DFT results

amorphous In-Ga-O with In:Ga = 2:1, In atom (with a share of the trapped electrons; neighbours O at 2.11, 2.16, 2.31 and 2.48 Å; nearest metal Ga at 2.65 Å; 1.61 Å from the defect) at an O vacancy holding one H (charge -1; as H on metal; the missing O was bonded to 2 In and 1 Ga; nearest metals In at 1.6 Å, Ga at 1.8 Å, In at 2.2 Å, In at 3.5 Å and In at 3.5 Å) by LAK ΔSCF on r²SCAN geometries (remark: not checked against measurements; a learned potential made the glass; it may ionize in a larger cell; metals trap two of the electrons, and in HSE06 such forms are almost never as stable as charge +1; without the cell's charged background, about 0.2 eV higher per unit of positive charge) => core-electron binding energy shift ΔCEBE of In 3d from the In mean in the defect-free film -0.46 eV
amorphous In2O3, In atom (with a share of the trapped electrons; neighbours O at 2.12, 2.19, 2.26, 2.36 and 2.52 Å; nearest metal In at 3.26 Å; 2.86 Å from the defect) at interstitial H (charge -1; as a hydroxyl; nearest metals In at 2.5 Å, In at 2.7 Å, In at 2.9 Å, In at 2.9 Å and In at 3.1 Å) by HSE06 ΔSCF on r²SCAN geometries (remark: not checked against measurements; a learned potential made the glass; the structure isn't a minimum in HSE06; it may ionize in a larger cell; metals trap two of the electrons, and in HSE06 such forms are almost never as stable as charge +1; without the cell's charged background, about 0.2 eV higher per unit of positive charge) => core-electron binding energy shift ΔCEBE of In 3d from the In mean in the defect-free film -0.93 eV